Computed values

With r2SCAN+rVV10, we obtain for the reaction HF(g) → HF(surface, split or whole) on rearranged F-bearing amorphous HfO₂ surface at an adsorbed HF coverage of 5.0 nm⁻² (1.20 nm^2 surface supercell) (remark: not checked against measurements; a rebuilt layer, which a real surface needn't reach; one patch of a glass that a learned potential made) a mean energy change of the reaction on going from zero to this coverage of -1.33 eV and a mean reaction energy between 3.3 nm⁻² and this coverage of -1.15 eV. Calculations on the reaction 1/2 Br2(g) → Br(surface) on Br/Si(100), coverage 1.7 Br nm⁻², adsorbed on the clean p(2×2) buckled-dimer reconstruction (1.18 nm^2 surface supercell) with RPBE//r2SCAN+rVV10 (remark: r2SCAN+rVV10 missed its lab check on metals) yield a mean energy change of the reaction on going from zero to this coverage of -2.00 eV. With RPBE//r2SCAN+rVV10, we obtain for the reaction 1/2 O2(g) → O(surface) on initially bare Al(110), after adsorbing 17.8 O per nm² (0.90 nm² cell) (remark: r2SCAN+rVV10 missed its lab check; a rebuilt layer, which a real surface needn't reach) a mean energy change of the reaction on going from zero to this coverage of -4.32 eV and a mean reaction energy between 13.3 nm⁻² and this coverage of -4.53 eV. With RPA@PBEsol//r2SCAN+rVV10, we obtain for the reaction N(surface) + 3 HCl(g) → 3 Cl(surface) + NH3(g) on initially clean β-Si₃N₄(10-10) with 0.8 N/nm² replaced by Cl (3 Cl per N) (1.32 nm^2 surface supercell) (remark: not checked against measurements; a rebuilt layer, which a real surface needn't reach) a mean energy change of the reaction on going from zero to this coverage of -6.87 eV. With rev-vdW-DF2//r2SCAN+rVV10, we obtain for the reaction HF(g) → F(surface) + 1/2 H2(g) on F-covered Cu(111) at a coverage of 18.2 F atoms/nm², starting from the clean surface (0.66 nm^2 surface supercell) (remark: r2SCAN+rVV10 missed its lab check; a rebuilt layer, which a real surface needn't reach) a mean energy change of the reaction on going from zero to this coverage of 0.19 eV.